Simulation summary

When Ti4Nb2CN5 (space group No. 164) is calculated with MACE-MPA-0 (machine-learned potential), the formation energy per atom is -1.39 eV per atom.